Computed values

ScZn2Ga in P4/mmm
functional: r2SCAN
⟨ε2^inter⟩ (800–2500 nm): 22

RbNpVBr6 in P-31c
functional: HSE06
computed Eg^dir: 3.77 eV

Ge2MnO6Zn in P2_1/c
functional: r2SCAN+U
electron occupation of the 4p subshell per germanium atom: 1.0
mean energy of the filled germanium 4p states measured from the valence band edge: -5.58 eV
electron occupation of the 2p subshell per oxygen atom: 5.1
mean energy of the filled oxygen 2p states measured from the valence band edge: -3.94 eV

Cd3O10Se3 in P2_1
functional: r2SCAN
splitting of the top two valence bands: 0.00 eV

TaPd8Al2 in Immm
functional: r2SCAN
electron occupation of the 5d subshell per tantalum atom: 3.6
barycentre of the filled part of the Ta 5d band referenced to the Fermi energy: -3.36 eV
electron occupation of the 4d subshell per palladium atom: 9.3
barycentre of the filled part of the Pd 4d band referenced to the Fermi energy: -3.27 eV
electron occupation of the 3p subshell per aluminum atom: 2.1
barycentre of the filled part of the Al 3p band referenced to the Fermi energy: -3.60 eV

CoMn3 in P4/mmm
functional: r2SCAN
color coordinate L*: 76
CIE 1976 a* coordinate: 1
CIELAB b*: -3
chroma C*: 3

InMgRh4Sc2 in P4/mmm
functional: r2SCAN
color coordinate L*: 74
CIE 1976 a* coordinate: 7
CIELAB b*: 6
chroma C*: 9

BaAu2SnBi in I-4m2
functional: r2SCAN+rVV10
reflectance at 450 nm: 42 %
reflectance at 550 nm: 50 %
reflectance at 633 nm: 64 %
reflectance at 650 nm: 65 %

CaMnO6Ru in P312
functional: r2SCAN+U
d(log moment)/d(log volume): 0.26
bulk modulus: 102 GPa

Au2Sb in Cmcm
functional: r2SCAN
bulk modulus: 106 GPa

HgO3Pb in R-3
functional: r2SCAN
E_form: -0.70 eV per atom

Cd3KNaO4 in Cm
functional: r2SCAN
electric field gradient (EFG) Vzz at potassium nuclei: 2.41 ×10²¹ V/m²
(Vxx − Vyy)/Vzz at the K site: 0.49
abs(CQ) for K: 3.51 MHz
highest-frequency K NQR line: 1.82 MHz
electric field gradient (EFG) Vzz at sodium nuclei: 1.62 ×10²¹ V/m²
(Vxx − Vyy)/Vzz at the Na site: 0.89

CuIr2Ta in I4/mmm
functional: r2SCAN
bare Drude plasma energy: 5.76 eV
minimum unscreened ħω_p over polarizations: 4.78 eV
lowest plasmon energy: 15.87 eV
solar absorptance at zero transmittance: 41 %
daylight transmittance of a 10 nm film: 28 %
spectral width of the hyperbolic regime: 0.00 eV

TbFe4Al8 in I4/mmm
functional: r2SCAN
volume: 14.6 A^3/atom

Sn2Y6Zn in P-62m
functional: r2SCAN
second-order elastic constant C11: 112 GPa
second-order elastic constant C12: 32.4 GPa
second-order elastic constant C13: 42.8 GPa
second-order elastic constant C33: 79.2 GPa
second-order elastic constant C44: 45.7 GPa

HfRhSn in P-62c
functional: r2SCAN
interband imaginary permittivity ε″ at 0.5 eV: 26
interband imaginary permittivity ε″ at 0.75 eV: 14
interband imaginary permittivity ε″ at 1 eV: 20
interband imaginary permittivity ε″ at 1.25 eV: 26
interband imaginary permittivity ε″ at 1.5 eV: 21
interband imaginary permittivity ε″ at 2 eV: 22